Simulation summary

PET-MAD corrected by r2SCAN, by classical dynamics gives MgWO4 (I41/amd) (temperature: 1200) an average linear CTE (300–1200 K, MD with a DFT-corrected MLIP) of 17.3 ppm/°C.
PET-MAD corrected by r2SCAN predicts that cubic perovskite potassium metatantalate (temperature: 1200) has an average linear CTE (300–1200 K, MD with a DFT-corrected MLIP) of 8.4 ppm/°C, a highest minus lowest linear CTE along the crystallographic axes (300 to 1200 K, molecular dynamics with a DFT-corrected force field) of 0.0 ppm/°C and a magnitude of the mean CLTE, 300 K to 1200 K of 8.4 ppm/°C.
PET-MAD corrected by r2SCAN predicts that Ba2Nb5O9 (P4/mmm) (temperature: 1200) has an average linear CTE (300–1200 K, MD with a DFT-corrected MLIP) of 9.8 ppm/°C, a highest minus lowest linear CTE along the crystallographic axes (300 to 1200 K, molecular dynamics with a DFT-corrected force field) of 0.5 ppm/°C and a magnitude of the mean CLTE, 300 K to 1200 K of 9.8 ppm/°C.
PET-MAD corrected by r2SCAN predicts that BaTa2O6 (Fm-3m) (temperature: 1200) has an average linear CTE (300–1200 K, MD with a DFT-corrected MLIP) of 6.9 ppm/°C, a highest minus lowest linear CTE along the crystallographic axes (300 to 1200 K, molecular dynamics with a DFT-corrected force field) of 0.0 ppm/°C and a magnitude of the mean CLTE, 300 K to 1200 K of 6.9 ppm/°C.
PET-MAD corrected by r2SCAN predicts that tetragonal LaVO4 (I41/amd) (temperature: 1200) has an average linear CTE (300–1200 K, MD with a DFT-corrected MLIP) of 5.8 ppm/°C, a highest minus lowest linear CTE along the crystallographic axes (300 to 1200 K, molecular dynamics with a DFT-corrected force field) of 7.2 ppm/°C and a magnitude of the mean CLTE, 300 K to 1200 K of 5.8 ppm/°C.
PET-OMat corrected by r2SCAN predicts that Nd2ReO5 (I4/m) has an average linear CTE (300–1200 K, MD with a DFT-corrected MLIP) of 11.6 ppm/°C, a magnitude of the mean CLTE, 300 K to 1200 K of 11.6 ppm/°C and a highest minus lowest linear CTE along the crystallographic axes (300 to 1200 K, molecular dynamics with a DFT-corrected force field) of 3.6 ppm/°C.
PET-MAD corrected by r2SCAN gives Ba2SrTi3O9 (Cmm2) an average linear CTE (300–1200 K, MD with a DFT-corrected MLIP) of 13.4 ppm/°C, a magnitude of the mean CLTE, 300 K to 1200 K of 13.4 ppm/°C and a highest minus lowest linear CTE along the crystallographic axes (300 to 1200 K, molecular dynamics with a DFT-corrected force field) of 4.8 ppm/°C.
PET-OMat corrected by r2SCAN gives LaPrN2 (P3m1) (temperature: 1200) an average linear CTE (300–1200 K, MD with a DFT-corrected MLIP) of 2.9 ppm/°C and a magnitude of the mean CLTE, 300 K to 1200 K of 2.9 ppm/°C.
PET-MAD corrected by r2SCAN, by classical dynamics gives LuCuMo2O8 (P-1) (temperature: 1200) an average linear CTE (300–1200 K, MD with a DFT-corrected MLIP) of 12.0 ppm/°C.
PET-OMat corrected by r2SCAN predicts that CsUTaO6 (Imma) (temperature: 1200) has an average linear CTE (300–1200 K, MD with a DFT-corrected MLIP) of 5.8 ppm/°C, a highest minus lowest linear CTE along the crystallographic axes (300 to 1200 K, molecular dynamics with a DFT-corrected force field) of 3.6 ppm/°C and a magnitude of the mean CLTE, 300 K to 1200 K of 5.8 ppm/°C.
PET-OMat corrected by r2SCAN, by classical dynamics predicts that SmPO4 (P6222) (temperature: 1200) has an average linear CTE (300–1200 K, MD with a DFT-corrected MLIP) of 6.3 ppm/°C.
PET-MAD corrected by r2SCAN predicts that TlPaWO6 (Ima2) (temperature: 1200) has an average linear CTE (300–1200 K, MD with a DFT-corrected MLIP) of 7.4 ppm/°C and a magnitude of the mean CLTE, 300 K to 1200 K of 7.4 ppm/°C.